* anatase-type TiO2 containing 1 oxygen vacancy and 1 Ti-site Be for every 8 formula units, lowest-energy config. found, stress = 0, SG P1, ideal anatase axes, a ≤ b, single domain, const. strain, T = 0 K: DFT-LDA (remark: the same calculation in r2SCAN+rVV10 missed its lab check) ⟨εs⟩ 23.7, static k-value in the a direction 26.9, zero-frequency dielectric constant for E ∥ b 25.2, static dielectric tensor component εcc 19.0
* monoclinic (P21/c) HfO2 with Pr on 12.5% of the cation sites and compensating vacancies on 3.12% of the O sites, stress-free, one quasi-random Hf28Pr4O62 cell: HSE06 hybrid DFT orientationally averaged static dielectric constant, clamped cell 17.7, smallest principal component of the clamped static dielectric tensor 15.5, intermediate principal low-frequency dielectric constant at constant strain, ionic plus electronic 18.1, greatest principal value of the static relative permittivity tensor at zero strain change 19.7
* P42/nmc tetragonal HfO2:(Sc,F), Sc on 3.12% of cation sites, F on 1.56% of anion sites, zero pressure, one Hf31ScO63F SQS: r2SCAN+rVV10 (remark: this method missed its lab check; linear only in small fields; functionals disagree widely) orientationally averaged static dielectric constant, clamped cell 99.8, smallest principal component of the clamped static dielectric tensor 17.0, intermediate principal low-frequency dielectric constant at constant strain, ionic plus electronic 108.1, greatest principal value of the static relative permittivity tensor at zero strain change 174.4
* La–Sc co-doped polar o-phase HfO2 (Pca2_1) with La on 3.12% and Sc on 3.12% of cation sites, compensated by vacancies on 1.56% of O sites, zero pressure, one Hf30LaScO63 SQS: r2SCAN+rVV10 orientationally averaged static dielectric constant, clamped cell 21.4, static dielectric constant for E ∥ a (long axis), clamped cell 19.4, εb at fixed strain (static) 22.4, εc at fixed strain (static, polar axis) 22.5
* polar orthorhombic (Pca21) Hf0.5Zr0.5O2 with Yb on 12.5% of the cation sites and compensating vacancies on 3.12% of the O sites, stress-free, one quasi-random Hf14Zr14Yb4O62 cell: DFT (PBEsol) orientationally averaged static dielectric constant, clamped cell 25.7, static dielectric constant for E ∥ a (long axis), clamped cell 21.5, εb at fixed strain (static) 25.7, εc at fixed strain (static, polar axis) 29.8
* anatase TiO2 with 1 Ga for Ti and 1 Ta for Ti in 16 formula units, lowest arrangement found, stress-free, space group Pmm2, the ideal anatase cell's axes a ≤ b, single domain at 0 K and fixed strain: DFT (PBEsol) (remark: the same calculation in r2SCAN+rVV10 missed its lab check) ⟨εs⟩ 46.8, static k-value in the a direction 58.8, zero-frequency dielectric constant for E ∥ b 55.0, static dielectric tensor component εcc 26.6
* gallium-doped ZrO2 in the polar Pca2_1 phase, Ga on 6.25% of cation sites with compensating V_O on 1.56% of O sites, (001) film, in-plane biaxial strain 0%, a single quasi-random Zr30Ga2O63 configuration: DFT-LDA (remark: not checked against measurements) orientationally averaged static dielectric constant, clamped cell 28.3, κ along the surface normal of the film (static, fixed strain) 35.9, average high-frequency dielectric constant ε∞ 5.42, static dielectric constant for E ∥ a (long axis), clamped cell 21.4, εb at fixed strain (static) 27.7, εc at fixed strain (static, polar axis) 35.9
* polar o-HfO2 co-doped with cation-site Sc (3.12%) and anion-site H (1.56%), zero pressure, one Hf31ScO63H SQS: r2SCAN meta-GGA orientationally averaged static dielectric constant, clamped cell 21.4, static dielectric constant for E ∥ a (long axis), clamped cell 19.0, εb at fixed strain (static) 23.1, εc at fixed strain (static, polar axis) 22.1
* Sr-doped m-Hf0.5Zr0.5O2 (P21/c), 6.25 cat% Sr, with 3.12% compensating O vacancies, coherent with the (111) plane of the polar phase at +2% biaxial strain, in its own most stable orientation, one SQS supercell (Hf15Zr15Sr2O62): DFT-LDA (remark: not checked against measurements) orientationally averaged static dielectric constant, clamped cell 19.4, static κ normal to the film at fixed strain, with the long axis about 55° and the 2-fold axis about 55° off the film normal and the normal in the obtuse angle 20.2, average high-frequency dielectric constant ε∞ 5.17, smallest principal component of the clamped static dielectric tensor 16.7, intermediate principal low-frequency dielectric constant at constant strain, ionic plus electronic 20.4, greatest principal value of the static relative permittivity tensor at zero strain change 21.1
* lanthanum-doped Hf0.5Zr0.5O2 in the polar Pca2_1 phase, La on 6.25% of cation sites with compensating V_O on 1.56% of O sites, (111) film, in-plane biaxial strain +1%, a single quasi-random Hf15Zr15La2O63 configuration: r2SCAN+rVV10 (remark: not checked against measurements) orientationally averaged static dielectric constant, clamped cell 25.2, κ along the surface normal of the film (static, fixed strain) 24.5, average high-frequency dielectric constant ε∞ 4.85, static dielectric constant for E ∥ a (long axis), clamped cell 21.7, εb at fixed strain (static) 26.1, εc at fixed strain (static, polar axis) 27.9
* polar orthorhombic (Pca21) ZrO2 with Ge on 6.25% of the cation sites, with the dopants filling adjacent cation planes in turn, normal to the polar phase's b axis, stress-free, Zr30Ge2O64 cell: r2SCAN+rVV10 (remark: linear only in small fields; functionals disagree widely) orientationally averaged static dielectric constant, clamped cell 28.4, static dielectric constant for E ∥ a (long axis), clamped cell 20.8, εb at fixed strain (static) 28.3, εc at fixed strain (static, polar axis) 36.1
* tellurium-doped ZrO2 in the polar Pca2_1 phase, Te on 3.12% of cation sites, zero pressure, one Zr31TeO64 SQS: DFT-LDA orientationally averaged static dielectric constant, clamped cell 25.3, static dielectric constant for E ∥ a (long axis), clamped cell 22.5, εb at fixed strain (static) 27.6, εc at fixed strain (static, polar axis) 25.6